DFT results

Crystal & Symmetry & Theory & Remark & Top optical phonon [cm⁻¹] \\
\hline
Al$_2$NiTa & #119 & MACE-MPA-0 (machine-learned potential) & without LO-TO splitting & 341 \\